Computed values

amorphous Ga2O3, O atom (bonded to 2 Ga at 1.81 to 1.83 Å), defect-free, quenched sample 5 by LAK on r2SCAN geometries (remark: such values missed their lab check; a learned potential made the glass; the sign means little, as η is near 1) => C_Q(¹⁷O) 4.66 MHz